First-principles data

[hybrid DFT (HSE06)] trigonal ordered Cd0.125Mg0.875S0.75Se0.25 [P3m1]: calculated band gap = 3.43 eV
[DFT (r2SCAN)] monoclinic In2Zr3S6 [C2/m], ε_biax = -2.25% in the (010) plane: lattice constant a = 6.150 Å, lattice constant b = 10.99 Å, lattice constant c = 7.760 Å, density = 4.565 g/cm³, mean distance to the nearest neighbour = 2.652 Å, shortest distance from S to its first shell of neighbours = 2.574 Å